[r2SCAN+rVV10] H-covered Ru(0001) (θ = 1 ML, fcc sites), Cl atom (bonded to Ru of the surface) of reacted Cl2 (split into 2 × Cl (on Ru)), adsorbed at a surface density of 0.99 × 10¹⁴ per cm² (remark: other products may be lower): Cl(adsorbate)-Ru(surface) bond distance = 2.48 angstrom, z coordinate relative to the highest non-hydrogen atom of the slab without adsorbate = 2.6 angstrom